Calculated properties

Task: estimate the TASK result for PtZrS4 (P2/m, No. 10) (uniaxial strain ε = -0.5% along [001]).
Answer: hole effective mass (harmonic mean over directions) 0.693 mₑ

Q: What does LDA give for Cu3Mg3P4 (P-43m, No. 215) (at the lattice parameters of Mg3Cu3As4)?
A: The N(E) within ~0.2 eV of EF is 0.515 states/eV per atom.

Task: estimate the HSE06+D3 result for ordered GaTe0.25Se0.75 (R3m, No. 160).
Answer: energy relative to the ordered Pm structure -4.393 meV atom⁻¹

Task: estimate the HSE result for InSn4AuSb4 (P2, No. 3) (uniaxial strain ε = -0.5% along [001]) (remark: doubtful).
Answer: N(E) within ~0.2 eV of EF 0.424 states/eV per atom

Task: estimate the GGA-PBEsol result for AlBi2S4Cl (C2/m, No. 12) (under 1.5 GPa) (remark: doubtful: it relaxed to a cell whose proportions differ from the given one's by over 8%).
Answer: calculated band gap 1.60 eV

Q: What does rev-vdW-DF2 give for Pt3S4 (C2/m, No. 12)?
A: The mean atomic volume is 17.2 Å3/atom.

Q: What does PET-OMat-S (machine-learned potential) give for ordered KSnAs0.5Sb0.25P0.25 (Cm, No. 8)?
A: The B0 is 24 GPa.

Task: estimate the r²SCAN result for Y2Mn3RuSi4 (P-4m2).
Answer: B0 131 GPa

Q: What does r²SCAN give for AgBaPO4 (P-42c, No. 112)?
A: The ΔEf is -2.28 eV per atom.

Q: What does PET-MAD-S 1.6 (machine-learned potential) give for ZrNbSi2Bi2 (P4mm, No. 99) (uniaxially strained by +2.4% along [001], zero transverse strain)?
A: The strain energy per atom is 3.774 meV atom⁻¹ and the uniaxial stress (tension positive) is 2.237 GPa.

Task: estimate the SevenNet-l3i5 (machine-learned potential) result for Ag3Co2Sc3 (P-62m, No. 189).
Answer: C44 17.62 GPa, Poisson's ratio (Hill) 0.378, polycrystalline longitudinal sound velocity 4.345 km/s, vt (polycrystal) 1.926 km/s and Debye temperature (elastic) 248.7 K

Task: estimate the r²SCAN result for ordered CoGa0.75Al0.25 (R-3m, No. 166) (under 6 GPa).
Answer: mean atomic volume 11.1 Å3/atom

Task: estimate the LDA result for As3SeS2Cl3 (P1) (P1 order with 53% unlike pairs) (remark: doubtful).
Answer: hole effective mass (harmonic mean over directions) 1.028 mₑ

Task: estimate the AM05 result for Sc4Ag2AuAl (R-3m).
Answer: N(E) within ~0.2 eV of EF 0.867 states/eV per atom

Q: What does SevenNet-l3i5 (machine-learned potential) give for ordered SnTe0.5Se0.5 (P-6m2, No. 187)?
A: The ΔEf is -0.31 eV per atom.

Task: estimate the GGA-PBEsol result for Mo6Ta (R-3m, No. 166).
Answer: N(E) within ~0.2 eV of EF 0.504 states/eV per atom and ΔE relative to I4/mmm 2.07 meV atom⁻¹